conversion of surface-bound Zn(C$_{2}$H$_{5}$)$_{2}$ and MoF$_{5}$ into surface-bound Zn(C$_{2}$H$_{5}$)$_{2}$F and MoF$_{4}$ on Mo(110)
functional: RPBE//rev-vdW-DF2
remark: this method puts whole depositions too far uphill; a bond is so stretched that an adsorbate may be little more than its pieces
energy change of the surface reaction, each species adsorbed on its own: -0.06 eV